The (100) facet of HfPTe (Immm) (10.8 Å film) was studied in DFT (PBEsol), where its theoretical bandgap equals 0.0 eV.
L12 Ru₃Nb was studied in optB86b-vdW, where its average DOS within approximately ±0.4 eV of the Fermi level equals 1.123 states/eV per atom.
Within SG4, a neutral Ru-site vacancy in IrRuYSi₂ (I4̄m2) (25-atom cell, from the pure elements) (remark: doubtful: it includes the strain energy of another functional's geometry) is found to have a formation energy of 2.3 eV.
Within hybrid DFT (HSE06), the (112̄0) facet of RuRbF₆ (R3̄m) (7.8 Å film) is found to have an E_vac − E_CBM of 6.0 eV.
Within HISS, the (100) facet of AlIn₄PSb₄ (Imm2) (4.4 Å film) (remark: doubtful: this k-mesh is coarse for a metal) is found to have an E_vac − E_CBM of 3.6 eV.
Within BEEF-vdW, the (101) facet of BiTb₂O₂ (I4/mmm) (3.7 Å film) (remark: doubtful: it includes the strain energy of another functional's geometry) is found to have a surface energy of 0.8 J m-2.
Al₂Ti₃ (R3̄m) was studied in DFT (r2SCAN), where its lattice parameter a equals 4.481 Å and its cell length c equals 14.24 Å.
A neutral O-site vacancy in MoFr₂OCl₅ (I4mm) (36-atom cell) was studied in DD-r2SCANH, where its theoretical widest band gap in the vicinity of the Fermi level equals 4.028 eV, its theoretical ε(lowest unoccupied) − ε(highest occupied) equals 4.028 eV, its total spin magnetic moment of the cell equals 6 μ_B and its largest on-site spin moment equals 2.231 μ_B.